DFT results

Q: What does PBEsol give for matlockite-type BaFI (P4/nmm, No. 129)?
A: The formation energy is -3.0 eV per atom.

Task: estimate the PW91 result for Pt₃Zn₃AlPb (Amm2, No. 38) (remark: doubtful: it includes the strain energy of another functional's geometry).
Answer: formation energy -0.3 eV per atom

Task: estimate the PET-OMat-S (machine-learned potential) result for AlB₅N₅P (P3m1, No. 156) (remark: doubtful: it includes the strain energy of another functional's geometry).
Answer: formation energy -0.5 eV per atom

Q: What does PBEsol give for Hg₂STe (Cm, No. 8)?
A: The formation energy is -0.1 eV per atom.